DFT results

We ran r²SCAN on Co2ZrTi2Ge4 (C2/m) and found that its mass density is 7.294 g/cm³, its mean nearest-neighbour distance is 2.417 Å, its lattice constant a is 10.04 Å, its unit-cell edge length b is 3.878 Å, its lattice constant c is 7.464 Å and its conventional-cell β is 111.1 degrees. We ran PET-OMat-S+D3(BJ) (machine-learned potential) on an isolated sheet of HgPtCl6 (C2/m) (thickness 1 layer) and found that its heat of formation is -0.66 eV/atom. We ran MEAM (force field) on MnFeNi2 (Pmmm) (remark: not the ground state) and found that its bulk modulus B is 173 GPa. We ran PBEsol on a thin (110)-oriented layer of VMnAl2 (thickness ~12 Å, Si replacing the outermost Al atoms) (remark: doubtful) and found that its calculated band-gap energy is 0.00 eV. When the (110) surface of IrCoCuAl (F-43m) (6.2 Å film) is calculated with vdW-DF (remark: doubtful: it includes the strain energy of another functional's geometry), the γ_surf is 1.86 J m-2. We ran PBEsol on a (110)-oriented surface of TiNbO4 (I41md) (7.1 Å thick layer) and found that its γ_surf is 0.87 J m-2. When NbCrB8 (C2/m) is calculated with PBEsol, the heat of formation is -0.18 eV/atom. When a neutral Te-on-Pb antisite (Te_Pb) in Pb2CdTe3 (Immm) (30-atom supercell, elemental reference states) is calculated with MS1 (remark: doubtful: it includes the strain energy of another functional's geometry), the E_f is 1.52 eV.